Calculated properties

Crystal	Space group	Case	Theory	Remark	Mean outward shift of the defect site's first shell of neighbours [Å]	Largest shift of a host atom [Å]
tetragonal PtPdSi	No. 119	neutral Si-on-Pd antisite defect (Si_Pd), 24-site supercell	DFT (r2SCAN)	-	0.016	0.052
2H-GaS	-	neutral S-on-Ga antisite defect (S_Ga), 32-site supercell	PBE+D3(BJ)	-	0.196	0.766
monoclinic TaNbO5	No. 6	neutral O monovacancy (V_O) (next to 1 Nb and 2 Ta), 28-site supercell	DFT (PBEsol)	-	-0.007	0.167
rhombohedral Ti2NO	No. 166	neutral N monovacancy (V_N), 28-site supercell	DFT (PBEsol)	-	0.005	0.053
orthorhombic PtMoO4	No. 65	neutral O monovacancy (V_O) (next to 1 Mo and 2 Pt), 24-site supercell	DFT (PBEsol)	-	-0.044	0.177
Mg2TiGeO6	R3	neutral Ge-on-Ti antisite, 40-atom cell	DFT (PBEsol)	-	-0.038	0.051
HfSiC2	P3m1	neutral C vacancy (site 4 of 6), 36-atom cell	DFT (r2SCAN)	-	-0.068	0.087
Sn3GeO8	Immm	neutral O vacancy (site 1 of 3), 24-atom cell	DFT (PBE)	-	-0.016	0.576
CoCO3	R-3c	neutral Co vacancy, 30-atom cell	DFT (PBEsol)	not the ground state	0.175	0.268
triclinic CdHg3Zn2Te6	No. 1	neutral Hg-on-Zn antisite defect (Hg_Zn) (site 2 of 2), 24-site supercell	DFT (PBEsol)	-	0.136	0.169
tetragonal ordered Ge0.125Si0.875	No. 121	neutral Si monovacancy (V_Si) (site 3 of 3), 32-site supercell	DFT (r2SCAN)	-	-0.082	0.111
trigonal ZrTe2	No. 164	neutral Te monovacancy (V_Te), (0001)-oriented, in-plane biaxial strain of +1%, supercell size 27 atoms	PBE+D3(BJ)	-	0.278	0.284
triclinic CoNiSi4	No. 2	neutral Ni-on-Si antisite defect (Ni_Si) (next to 1 Co and 3 Ni), 36-site supercell	DFT (PBEsol)	-	0.098	0.111
Mo2S3Se	P3m1	neutral S-on-Se antisite, 24-atom cell	PBE+D3(BJ)	-	-0.020	0.020
SnPtTe4	P2/m	neutral Sn-on-Pt antisite, 24-atom cell	PBE+D3(BJ)	-	0.222	0.234
cubic CsO4Cl	-	neutral Cs monovacancy (V_Cs), 24-site supercell	DFT (PBE)	-	0.010	0.010
cubic Zr3N4	No. 220	neutral Zr monovacancy (V_Zr), 28-site supercell	DFT (r2SCAN)	-	0.449	0.824
Pb2HfTiO6	Pmm2	neutral Hf-on-Ti antisite, 40-atom cell	DFT (PBEsol)	-	0.095	0.136
rhombohedral SnBiSbSe4	No. 160	neutral Sn-on-Bi antisite defect (Sn_Bi), 28-site supercell	rev-vdW-DF2	-	-0.005	0.108
CdHgSSe	R3m	neutral S vacancy, 28-atom cell	DFT (PBEsol)	-	-0.337	0.665
TaRuN	P4/nmm	neutral Ru-on-Ta antisite, 24-atom cell	DFT (PBE)	-	0.097	0.347
monoclinic AsPS3	No. 14	neutral P-on-S antisite defect (P_S) (site 2 of 3), 40-site supercell	PBE+D3(BJ)	-	-0.086	0.169
trigonal W3MoSSe7	No. 156	neutral W monovacancy (V_W) (site 2 of 3), 36-site supercell	r²SCAN+D3(BJ)	-	-0.002	0.035
trigonal HfZr2CN2	No. 156	neutral N monovacancy (V_N) (next to 6 Zr), 24-site supercell	DFT (r2SCAN)	-	0.047	0.048